formula  symmetry  case  method  remark  result
Cs4Au2PBi  #38  -  r2SCAN  -  direction-averaged hole mass mh (harmonic mean) 1.059 m_0; median ħω of optical transitions 3.359 eV
Cu3PO4  P-3m1  -  rev-vdW-DF2  doubtful  direction-averaged hole mass mh (harmonic mean) 2.518 m_0
C6Cl4Se6Ru2  #12  at 2 GPa  LDA  -  direction-averaged hole mass mh (harmonic mean) 1.246 m_0
HfZrMo4O16  #5  -  r2SCAN  doubtful  direction-averaged hole mass mh (harmonic mean) 2.100 m_0
C5H4N2O2  #11  -  HSE06+D3(BJ)  doubtful  direction-averaged hole mass mh (harmonic mean) 6.801 m_0
rhombohedral potassium niobate  -  -4.5% (11-20) biaxial strain  SCAN+rVV10  doubtful  direction-averaged hole mass mh (harmonic mean) 1.421 m_0
Cs2CaCd2Te4  C2/m  -  r2SCAN  -  direction-averaged hole mass mh (harmonic mean) 0.602 m_0
C3H5N3O8  Cmc21  -1.5% biaxial strain in the (001) plane, other dimensions held  r2SCAN+D3(BJ)  doubtful  direction-averaged hole mass mh (harmonic mean) 5.234 m_0